DFT results

Calculations on the O_As-Hᵢ associate in zinc-blende GaAs (charge +2, Cs symmetry, local vibrational mode: the 2nd highest of 5, a bend or wag of H across its bond to O) with DFT (r2SCAN) yield a harmonic wavenumber of 991 cm⁻¹, an ω_harm (64-site cell, 1 k-point) of 1002 cm⁻¹, a harmonic frequency with the defect's H replaced by D of 719 cm⁻¹ and a harmonic frequency ω with the defect oxygen atom labeled as ¹⁸O instead of ¹⁶O of 989 cm⁻¹. With r2SCAN molecular dynamics, we obtain for one impact of a neutral 50 eV Ar atom on Si0.5Ge0.5(100)-(2×1), with one Cl on each dimer atom (incident along the normal, aimed at a point 0.1 Å from the highest Si atom, on a line that passes 0.64 Å from Cl 1.9 Å above the top and 0.10 Å from Si at the top, slab at 0 K, depths below the host's highest atom, negative above it) (remark: one trajectory, not a mean) a slab KE at t = 34.1 fs of 33.41 eV, a slab KE at t = 58.4 fs of 31.90 eV, a slab KE at t = 92.4 fs of 24.09 eV, a slab KE at t = 174.7 fs of 15.74 eV, a slab KE at t = 221.2 fs of 13.88 eV and a slab KE at t = 263.2 fs of 12.43 eV.